Simulation summary

formula, symmetry, functional, net magnetization [Bohr magnetons per atom]
Al₂C₃Cr₅, "R-3m, rhombohedral", r²SCAN, 0.00